Calculated properties

1. Hf2TaS4Te2 (P3m1), Se substituting for Te (next to 3 Ta), 1 in 8: HSE06+D3(BJ) near-Fermi-level density of states (DOS, window half-width ≈ 0.4 eV) 0.280 states/eV per atom
2. antiperovskite Mn4N (Pm-3m): PBEsol (remark: doubtful) near-Fermi-level density of states (DOS, window half-width ≈ 0.4 eV) 0.943 states/eV per atom, spin polarization P close to the Fermi level 44.19 %, largest local magnetic moment (spin contribution) 2.535 μ_B [experiment: ordered moment 0.9 μB (for Mn, face-centre site)]
3. Ca2Cu4Zn3Al (P-4m2), neutral Ca vacancy, 30-atom cell: r2SCAN near-Fermi-level density of states (DOS, window half-width ≈ 0.4 eV) 0.414 states/eV per atom
4. 4H-BaCrO₃: PBEsol (remark: not the ground state) near-Fermi-level density of states (DOS, window half-width ≈ 0.4 eV) 0.441 states/eV per atom, spin polarization P close to the Fermi level 88.67 %, largest local magnetic moment (spin contribution) 1.677 μ_B
5. L12 Ni₃Ge, Zn-for-Ge substitution (Zn_Ge), 1 out of 8: BEEF-vdW near-Fermi-level density of states (DOS, window half-width ≈ 0.4 eV) 0.940 states/eV per atom
6. Sr₂AgGe₂ (C2/m), neutral native Ge interstitial (Geᵢ), cell size N_atoms = 30: HSEsol near-Fermi-level density of states (DOS, window half-width ≈ 0.4 eV) 0.265 states/eV per atom
7. CaIrZn₂ (Cmcm): LDA near-Fermi-level density of states (DOS, window half-width ≈ 0.4 eV) 0.397 states/eV per atom
8. Co₂CuAl₃ (P4/mmm), Mn-for-Cu substitution (Mn_Cu), 1 out of 4: BLYP near-Fermi-level density of states (DOS, window half-width ≈ 0.4 eV) 0.474 states/eV per atom
9. Ru5Rh (C2/m), neutral Ru vacancy (site 3 of 5), 36-atom cell: r2SCAN near-Fermi-level density of states (DOS, window half-width ≈ 0.4 eV) 0.900 states/eV per atom
10. Yb₂CdS₄ (I4₁/amd): HISS near-Fermi-level density of states (DOS, window half-width ≈ 0.4 eV) 0.540 states/eV per atom
11. Ga₇AlN₆As₂ (P3m1), Si-for-Ga substitution (Si_Ga) (site 4 of 7), 1 out of 21: r2SCAN near-Fermi-level density of states (DOS, window half-width ≈ 0.4 eV) 0.110 states/eV per atom
12. NbRh3Co3Al (Amm2): PBEsol near-Fermi-level density of states (DOS, window half-width ≈ 0.4 eV) 1.171 states/eV per atom